Simulation summary

NaTl2AlF6 (Fm-3m) by HSE06 -> calculated least direct gap 5.63 eV
Cs2HgSn (C2, no. 5) by HSE06 -> calculated least direct gap 0.88 eV
Sr3ThAs2Te2 (R-3m) by HSE06 -> calculated least direct gap 1.88 eV
PbGeBr6 (R-3) by HSE06 -> calculated least direct gap 2.04 eV
cubic trilithium bismuthide by PBE -> calculated least direct gap 0.94 eV
BaLa2I8 (C2/m, no. 12) by HSE06 -> calculated least direct gap 3.35 eV
Rb2Te (P-1) by HSE06 -> calculated least direct gap 1.82 eV
Rb2CuInBr6 (R3) by HSEsol -> calculated least direct gap 2.24 eV, density 4.30 g/cm³, energy above competing phases 29 meV/atom
RbCu2Br3 (Cmcm, no. 63) by r2SCAN -> calculated least direct gap 2.14 eV
Be3RhN3 (P63/mmc, no. 194) by HSE06 -> calculated least direct gap 2.68 eV
Sr4Fe4O11 (I4/mmm) by r2SCAN+U -> calculated least direct gap 0.97 eV
KNaPtH4 (Pmmm, no. 47) by HSE06 -> calculated least direct gap 1.59 eV, density 4.01 g/cm³
LiBe(SO4)F (C2221, no. 20) by HSE06 -> calculated least direct gap 8.66 eV, density 2.30 g/cm³, energy above competing phases 24 meV/atom
CsNbBr3 (P-6m2) by r2SCAN+rVV10 -> calculated least direct gap 1.60 eV
LiTaO2F2 (P4/nmm, no. 129) by HSE06 -> calculated least direct gap 4.59 eV
Sn2P2S6 (Pc) by HSE06 -> calculated least direct gap 3.03 eV